Calculated properties

Formula  System  Functional  Remark  Nearest-neighbor F-Ti distance (charge state +2) [Å]
tetragonal perovskite BaTiO₃  F interstitial defect  r²SCAN  the perfect host is probably unstable at 0 K; the guest may have taken a host atom's site  2.10